According to PBE+D3(BJ), orthorhombic GaB5N4Sb2 (Amm2, #38) has a mass per unit volume of 4.635 g/cc, a nearest-neighbor distance averaged over all atoms of 1.616 angstrom, a lattice parameter along the a axis of 5.909 angstrom, a lattice constant b of 2.708 angstrom, a c-axis lattice parameter of 18.96 angstrom and a ⟨d_NN⟩ (Sb site, 3-fold coordination) of 2.513 angstrom.
At the GW (G₀W₀@PBE) level, SnPtS3Se (P3m1) (-2.4% biaxial strain in the (0001) plane) shows a calculated lowest direct band-gap energy E_dir of 1.964 eV.
According to r2SCAN, AuCu3-type ScIn3 (-3.6% strain applied along the [111] axis) has a density of states within about 0.2 eV of the Fermi energy of 0.452 states/eV per atom and a tension-positive uniaxial stress of -2.991 GPa.
According to PET-MAD-S 1.6+D3(BJ) (machine-learned potential), trigonal Ga4TeSeS2 (P3m1, #156) (remark: without LO-TO splitting) has a highest optical phonon frequency at Γ of 335 cm^-1.
According to MACE-MPA-0 (machine-learned potential), Ge2CdZnO4 (Pm) (remark: without LO-TO splitting) has a highest optical phonon frequency at Γ of 500 cm^-1.
At the PBE+D3(BJ) level, trigonal ordered InSe0.5S0.5 (P3m1, #156) (pressurized to 4.5 GPa) shows a calculated bandgap of 0.72 eV.
At the LDA level, orthorhombic Pb2TiHfO6 (Pmm2, #25) ((001) plane strained biaxially by -3%, remaining dimensions unchanged) (remark: doubtful) shows a m_e* of 0.90 m0.
At the LDA level, a two-dimensional (2D) nanosheet of SnAsSe3 (uniaxial ΔL/L_0 = +1.2% along the in-plane direction orthogonal to a shortest lattice vector) shows an IP of 5.29 eV.
At the GW (G₀W₀@PBE) level, tetragonal Ga2AlP3 (I-4m2, #119) shows a calculated lowest direct band-gap energy E_dir of 2.453 eV.
According to PBE+D3, CdSiN2 (R3m) (at 8 GPa) (remark: without LO-TO splitting) has a highest optical phonon frequency at Γ of 1107 cm^-1.
At the PET-MAD-S 1.6 (machine-learned potential) level, hexagonal Sn3As4 (P63/m, #176) shows a C44 of 13.20 GPa.
At the LDA level, tetragonal Ba2BiNbO6 (P4/mmm, #123) (pressurized to 12 GPa) shows an average volume per atom of 14.4 A^3/atom.
At the PBEsol level, hexagonal Ti2Co2GeSi (P-6, #174) (-1.5% strain applied along the [0001] axis) shows an average volume per atom of 12.9 A^3/atom.
According to PBEsol, tetragonal LaB12Pb (P4/mmm, #123) ((001)-plane biaxial strain: +1%) has a strain perpendicular to the (001) plane of -0.160 %.
According to PBE, orthorhombic PdIr3GeSi (Pmma, #51) (pressurized to 12 GPa) has a lattice parameter along the a axis of 5.408 angstrom, a lattice constant b of 3.873 angstrom, a c-axis lattice parameter of 7.962 angstrom, a mass per unit volume of 15.61 g/cc, a nearest-neighbor distance averaged over all atoms of 2.470 angstrom and a shortest bond length from Ge to its first coordination sphere of 2.441 angstrom.
According to WC, trigonal InGa3Al2As6 (P3m1, #156) (remark: doubtful: the gap is so narrow that the bands may be inverted) has a m_e* of 0.03 m0.